r²SCAN run on (10-10) hexagonal Cu3Ga2Y surface (No. 194), slab thickness = 10.6 Å finished: work function = 4.37 eV
r²SCAN run on orthorhombic Au2Ba2Sn (No. 71) finished: lattice constant a = 4.842 Å, lattice constant b = 6.563 Å, lattice constant c = 9.601 Å, density = 8.570 g/cm³, mean distance to the nearest neighbour = 3.115 Å, shortest distance between two atoms = 2.885 Å
GGA-PBEsol run on CsRb3RhO4 (Cm) finished: onset of strong absorption (10 per μm) = 1.792 eV, reflectance at 589 nm = 32.58 %, refractive index at 589 nm = 2.189, extinction coefficient at 589 nm = 1.678, refractive index at 193 nm = 1.587, extinction coefficient at 193 nm = 1.293
HSE run on cubic K2N6NiO12Sr (No. 202), neutral missing potassium atom, 44-atom simulation cell, with respect to the elemental phases (remark: doubtful: it includes the strain energy of another functional's geometry) finished: formation energy = 4.81 eV